DFT results

formula  symmetry  method  result
manganese indium tungsten oxide (Mn2InWO6)  P1  r2SCAN+U  K0 174 GPa
magnesium mercury zinc sulfide (MgHgZn2S4)  I-4  r²SCAN  magnetic moment per atom 0.0 μB/atom